DFT results

Pd8Fe3 in C2/m | PBEsol | bulk modulus: 198 GPa
In7Ni2Ca3 in Cmmm | PBE | lattice constant a: 4.703 Å | lattice constant b: 27.00 Å | lattice constant c: 4.675 Å